DFT results

Crystal  Symmetry  System  Functional  Cleaving energy [J m⁻²]
Sn₄GeS₄Se₆  Cm  two-dimensional structure, layer count 1  r2SCAN+D3(BJ)  0.3
HfTaSSe3  Pm  sheet, 2 layers  r2SCAN+D3(BJ)  0.4
PtSSe  R-3m  two-dimensional structure, layer count 1  rVV10  0.5
Hf₃SnSe₈  P2/m  two-dimensional structure, 2-layer  r2SCAN+D3(BJ)  0.3